crystal  system  method  remark  result
H interstitial in amorphous In-Ga-Zn-O (In:Ga:Zn = 1:3:6)  154-atom sample no. 8, Fermi level at the conduction band minimum, against ½H2  DFT-r2SCAN  a learned potential made the glass; not checked against measurements; includes a lasting rearrangement of the glass  formation energy of a hydroxyl with two nearby trapped electrons at the most stable site in charge state -1 0.52 eV
H interstitial in amorphous In-Ga-Zn-O (In:Ga:Zn = 4:2:3)  168-atom sample no. 4, Fermi level at the conduction band minimum, against ½H2  HISS  a learned potential made the glass; not checked against measurements  E_form (q = +1, most stable site) -1.22 eV; E_form at the most stable site (q = -1, hydride only for q = -1) 0.25 eV
O-site vacancy in a low-density amorphous InGaZnO4 model (4.75 g/cm³)  168-atom sample no. 3, Fermi level at the conduction band minimum, against ½O2  DFT-HSE06  a learned potential made the glass; not checked against measurements  E_form (q = +2, most stable site) 2.66 eV; E_form (q = 0, most stable site) 2.32 eV
an O vacancy in amorphous In2O3  180-atom sample no. 4, Fermi level at the conduction band minimum, against ½O2  HSE06 (relaxed in HSE06)  a learned potential made the glass; not checked against measurements; corrected for the glass's own relaxation  E_form (q = 0, most stable site) 2.30 eV
H interstitial in amorphous In-Ga-Zn-O (In:Ga:Zn = 3:1:2)  168-atom sample no. 1, Fermi level at the conduction band minimum, against ½H2  DD-PBE0  a learned potential made the glass; not checked against measurements  E_form (q = +1, most stable site) -1.00 eV; E_form at the most stable site (q = -1, hydride only for q = -1) 0.55 eV; formation energy of a hydroxyl with two nearby trapped electrons at the most stable site in charge state -1 0.34 eV
H interstitial in amorphous In-Ga-Zn-O (In:Ga:Zn = 1:1:4)  156-atom sample no. 4, Fermi level at the conduction band minimum, against ½H2  DFT-HSE06  a learned potential made the glass; not checked against measurements  E_form (q = +1, most stable site) -0.85 eV; E_form at the most stable site (q = -1, hydride only for q = -1) 0.15 eV
O-vacancy defect in an a-Ga-Zn-O film composition of Ga:Zn = 1:1 (atomic)  162-atom sample no. 5, Fermi level at the conduction band minimum, against ½O2  DFT-r2SCAN  a learned potential made the glass; not checked against measurements; corrected for the glass's own relaxation  E_form (q = +2, most stable site) 2.96 eV; E_form (q = 0, most stable site) 3.16 eV
H interstitial in amorphous In-Ga-Zn-O (In:Ga:Zn = 1:3:2)  168-atom sample no. 8, Fermi level at the conduction band minimum, against ½H2  DFT-HSE06  a learned potential made the glass; not checked against measurements; includes a lasting rearrangement of the glass  formation energy of a hydroxyl with two nearby trapped electrons at the most stable site in charge state -1 -0.65 eV